At the HSE06 level, gold at the copper position (Au_Cu) in SrCuGe (space group P4/nmm) (1 in 8) (remark: doubtful: it includes the strain energy of another functional's geometry) shows a substitution energy E_sub of -0.3 eV. At the r²SCAN+SOC level, platinum at the copper position (Pt_Cu) in Ca₃Cu₂ (space group P4/mbm) (1 in 12) (remark: doubtful: it includes the strain energy of another functional's geometry) shows a substitution energy E_sub of -2.1 eV. At the OFR2 level, Sb substituting for As in RuAsP (space group P2/m) (1 in 8) (remark: doubtful: it includes the strain energy of another functional's geometry) shows a substitution energy E_sub of 0.9 eV. According to r2SCAN, molybdenum at the magnesium position (Mo_Mg) in wurtz-stannite MgCu₂SiS₄ (1 in 4) has a substitution energy E_sub of 4.3 eV. According to r2SCAN, gallium at the silicon position (Ga_Si) in Cu₇Si (space group Fm-3m) (1 in 4) has a substitution energy E_sub of -0.1 eV. According to LDA, aluminum at the boron position (Al_B) (site 3 of 3) in BeB₂C₂ (space group Pmmn) (1 in 16) (remark: doubtful: it includes the strain energy of another functional's geometry) has a substitution energy E_sub of 3.8 eV. At the PBEsol level, chlorine at the sulfur position (Cl_S) (site 1 of 3) in Zn₂SSe (space group Cm) (1 in 9) (remark: doubtful) shows a substitution energy E_sub of 1.5 eV. At the r2SCAN level, fluorine at the chlorine position (F_Cl) in Cs₂NbClI₅ (space group I4mm) (1 in 4) shows a substitution energy E_sub of -2.0 eV. At the r²SCAN+rVV10 level, Cs substituting for Rb in Rb2NiF5 (space group P4/mmm) (1 in 8) shows a substitution energy E_sub of 0.0 eV. According to r²SCAN-L, Ir substituting for V in A15 V3Pd (space group Pm-3n) (1 in 24) (remark: doubtful: it includes the strain energy of another functional's geometry) has a substitution energy E_sub of -0.8 eV. According to r2SCAN, cadmium at the germanium position (Cd_Ge) in orthorhombic magnesium germanium nitride (space group Pna2₁) (1 in 8) has a substitution energy E_sub of 5.6 eV. According to PET-OMAD-S (machine-learned potential), bismuth at the selenium position (Bi_Se) (site 3 of 5) in Pb₂Sn₄SSe₅ (space group P1) (1 in 10) has a substitution energy E_sub of 1.6 eV. According to PBEsol, sodium at the lanthanum position (Na_La) in fergusonite lanthanum niobate (space group C2/c) (1 in 4) has a substitution energy E_sub of 9.4 eV. According to r2SCAN, rubidium at the barium position (Rb_Ba) (14-fold site) in Ba₅Au₂Bi (space group Fmmm) (1 in 20) (remark: doubtful: it includes the strain energy of another functional's geometry) has a substitution energy E_sub of 0.4 eV. According to HSE06, hafnium at the chromium position (Hf_Cr) in alpha-TiCr₂ (1 in 16) has a substitution energy E_sub of 1.0 eV. At the HSE06 level, nickel at the platinum position (Ni_Pt) in MoPt₄ (space group C2/m) (1 in 24) shows a substitution energy E_sub of 0.4 eV.